reactant complex of the gas-phase ligand exchange ScCp2Cl + Al(CH3)3 → Sc(CH3)CpCl + Al(CH3)2Cp, singlet state / ωB97X-D3(BJ) / scandium–carbon distance for the bond that the reaction cleaves: 2.44 Å / Mayer bond order for the scandium–carbon bond that undergoes cleavage in the reaction: 1.97 / aluminum–carbon distance for the bond that the reaction cleaves: 2.06 Å / Mayer bond order for the aluminum–carbon bond that undergoes cleavage in the reaction: 0.67 / Sc–C distance (bond formed in the reaction): 2.47 Å / MBO of the Sc–C bond that forms in the reaction: 0.50
the gas-phase protolysis ScCp3 + N2H4 → Sc(NH2NH)Cp2 + CpH / ωB97X-D3(BJ) / reacting Sc-C bond length in reactant 1: 2.51 Å / MBO(Sc–C) for the reacting bond in the first reactant: 1.66 / Hirshfeld partial charge on the Sc atom of the first reactant: 0.43 e / H–N bond length (reacting bond, second reactant): 1.02 Å / BO_Mayer(H–N) of the reacting bond in reactant 2: 0.99